Simulation summary

Within r²SCAN, Pd$_{5}$Pt$_{4}$Zn (Pmmm) is found to have a D(E$_{F}$) of 1.37 per eV per atom. Within r²SCAN, Fe$_{2}$Co$_{3}$Si (Cmmm) is found to have a D(E$_{F}$) of 0.29 per eV per atom. Within r²SCAN, Y$_{3}$Rh$_{2}$Si$_{3}$ (Cmcm) is found to have a D(E$_{F}$) of 0.47 per eV per atom. Sc$_{2}$MgGa$_{3}$ (Fmmm) was studied in r²SCAN, where its D(E$_{F}$) equals 0.46 per eV per atom. Within r²SCAN, CaMg$_{2}$Zn$_{10}$ (Fmmm) is found to have a D(E$_{F}$) of 0.29 per eV per atom. Ca12MgAg5 (Immm) was studied in r²SCAN, where its D(E$_{F}$) equals 0.84 per eV per atom. Within r²SCAN, Zn$_{5}$Al$_{4}$ (I4/mmm) is found to have a D(E$_{F}$) of 0.27 per eV per atom. DyTl$_{3}$ (Pm$\bar{3}$m) was studied in r²SCAN, where its D(E$_{F}$) equals 0.47 per eV per atom.